{"compound": "HfTi₃N₄", "space_group": "#65", "system": "+2% (100) biaxial strain", "method": "PET-OMat-S (machine-learned potential)", "E_strained − E_unstrained [meV atom⁻¹]": 12.16, "average in-plane normal stress (+ tensile, − compressive) [GPa]": 9.479}
{"compound": "pre-perovskite PbTiO3", "space_group": "I4/m", "system": "-2.25% biaxial strain in the (110) plane", "method": "MACE-MPA-0 (machine-learned potential)", "E_strained − E_unstrained [meV atom⁻¹]": 6.998, "average in-plane normal stress (+ tensile, − compressive) [GPa]": -3.264}
{"compound": "Tl₃NbS₂Se₂", "space_group": "#42", "system": "-2.4% (001) biaxial strain", "method": "PET-MAD-S 1.6 (machine-learned potential)", "E_strained − E_unstrained [meV atom⁻¹]": 5.372, "average in-plane normal stress (+ tensile, − compressive) [GPa]": -1.223}
{"compound": "YAlO3", "space_group": "R32", "system": "-2% biaxial strain in the (0001) plane", "method": "r2SCAN meta-GGA", "E_strained − E_unstrained [meV atom⁻¹]": 11.05, "average in-plane normal stress (+ tensile, − compressive) [GPa]": -7.681}
{"compound": "Ga₃AlO₆", "space_group": "#146", "system": "+3% biaxial strain in (0001), no Poisson relaxation", "method": "GFN1-xTB (tight binding)", "E_strained − E_unstrained [meV atom⁻¹]": 19.28, "average in-plane normal stress (+ tensile, − compressive) [GPa]": 9.331}
{"compound": "SnSi3Ge4", "space_group": "Pmm2", "system": "-4.5% biaxial strain in the (001) plane", "method": "GFN1-xTB (tight binding)", "E_strained − E_unstrained [meV atom⁻¹]": 33.58, "average in-plane normal stress (+ tensile, − compressive) [GPa]": -5.049}
{"compound": "CaCu₅", "space_group": "#191", "system": "+0.5% (0001) biaxial strain", "method": "r2SCAN meta-GGA", "remark": "doubtful", "E_strained − E_unstrained [meV atom⁻¹]": 0.116}
{"compound": "YPtZn", "space_group": "#107", "system": "sheared by +1.5% between the [001] and [100] axes", "method": "PET-MAD-S 1.6 (machine-learned potential)", "E_strained − E_unstrained [meV atom⁻¹]": 0.247, "shearing stress [GPa]": 0.335}